HSE06 gives Fr₂LuInI₆ [Fm3̄m] (remark: without LO-TO splitting) a maximum zone-center phonon frequency (no LO-TO splitting) of 125 cm^-1.
HSEsol gives YSc₃Hf₄Ag₄ [Cm] a density of states within about 0.4 eV of the Fermi energy of 0.611 states/eV per atom and a ScHfAg–YHfAg mixing energy (Cmcm endmembers as reference) of 7.668 meV atom⁻¹.
GGA-PBEsol gives K₂PtO₂ [Cmc2₁] an arithmetic mean of the Voigt and Reuss shear moduli of 19.21 GPa, an aggregate Young's modulus Y (VRH) of 52.21 GPa, a Hill-averaged Poisson ratio of 0.359, a longitudinal acoustic velocity (polycrystalline average) of 3.771 km s⁻¹ and a polycrystalline transverse sound velocity of 1.770 km s⁻¹.
PET-MAD-S 1.6 (machine-learned potential) predicts that CaMg2S3 [Immm] has a bulk modulus B of 71 GPa.
HSE06 predicts that Hf₂AlN₃ [Immm] (lattice fixed to that of Hf₂ZrN₃) has a calculated band gap of 0.00 eV.
PET-OMat-S (machine-learned potential) gives TiSiC2 [P3m1] an elastic constant C44 of 66.61 GPa, a Hill-averaged Poisson ratio of 0.303, a longitudinal acoustic velocity (polycrystalline average) of 9.045 km s⁻¹, a polycrystalline transverse sound velocity of 4.809 km s⁻¹ and a Debye temperature from elastic constants of 701.3 K.
HSE03 predicts that Ga2Al3As5 [Cm] (-2.4% uniaxial strain along [100], other dimensions held) has a calculated band gap of 1.73 eV.
TM predicts that Sc₆Zn₂HgAl₃ [Cmmm] (remark: doubtful: the cell isn't fully relaxed) has a ΔEf of -0.43 eV/atom.
r²SCAN gives Co₅Pd [P3̄m1] a total magnetic moment per atom of 1.61 μB/atom.
r²SCAN predicts that CuIn [P6₃/mmc] (-3% [11̄00] uniaxial strain) has a cell volume per atom of 18.5 Å³ per atom.
PBEsol+SOC gives Mg2EuAs2 [P-3m1] (-1.5% biaxial strain in the (0001) plane) a density of states within about 0.2 eV of the Fermi energy of 1.001 states/eV per atom, a largest local magnetic moment (spin contribution) of 6.535 μB and a max. abs. orbital moment on a single atom of 0.302 μB.
GGA-PBEsol gives Ti₃RhNi₂ [P4/mmm] a softest optical mode frequency at q = 0 (negative if unstable) of 71.91 cm^-1.
r²SCAN+D3(BJ) predicts that LuBrI₂ [P2₁/m] (biaxially strained by +0.75% in the (010) plane) (remark: without LO-TO splitting) has a maximum zone-center phonon frequency (no LO-TO splitting) of 164 cm^-1.
GFN1-xTB (tight binding) predicts that Sn₃Ge₄C [P3m1] (at 3 GPa) has a cell volume per atom of 22.5 Å³ per atom.
SevenNet-0 (machine-learned potential) gives SrPbF₆ [Fm3̄m] a softest optical mode frequency at q = 0 (negative if unstable) of 23.38 cm^-1.
r²SCAN gives LaNiSn [P6₃/mmc] (remark: doubtful: it relaxed to a cell whose proportions differ from the given one's by over 8%) a softest optical mode frequency at q = 0 (negative if unstable) of 51.26 cm^-1.
r²SCAN gives ordered Al₀.₅Sc₀.₅N [C2/m] a minimum first-shell distance around Al of 2.045 Å and a largest Al–ligand distance in the first coordination shell of 2.192 Å.
GGA-PBEsol predicts that TaMoCo6 [P-6m2] (on the lattice of TaMoRh6) has a density of states within about 0.2 eV of the Fermi energy of 1.004 states/eV per atom, a spin polarization ratio near the Fermi energy of -49.59 % and a largest local magnetic moment (spin contribution) of 0.685 μB.
GGA-PBEsol gives CsRbBr₂F₂ [I4mm] (at 1 GPa) a cell volume per atom of 27.0 Å³ per atom.
GGA-PBEsol gives CaO₂ [C2/c] (biaxially strained by -4.5% in the (001) plane) a strain-induced change in total energy of 34.61 meV atom⁻¹ and a ⟨σ∥⟩ (tension positive) of -10.40 GPa.
TASK gives YScGa2O4Se2 [I4mm] a reciprocal of the direction-averaged inverse hole effective mass of 0.726 m0.
HSE06+D3(BJ) gives WNbS₂Se₂ [P6̄m2] (lattice fixed to that of WVS₂Se₂) a density of states within about 0.2 eV of the Fermi energy of 0.362 states/eV per atom.
GGA-PBEsol gives AgAl [Pm] a room-temperature resistivity of 11.7 μΩ cm.
HSE06 predicts that Hg₂Mg₃S₂Te₃ [Imm2] has a ΔEf of -0.85 eV/atom.